Computed values

Y₃Cu₂Zn₄, (001) film, film thickness ~8 Å, plane indexed on the ordered lattice, Sc replacing the outermost Y atoms
functional: LDA
density of states within about 0.2 eV of the Fermi level: 0.975 states/eV per atom

monoclinic In₃Se₄(110) slab (C2/m, monoclinic), 11.4-Å-thick slab
functional: SCAN+rVV10
work function: 4.62 eV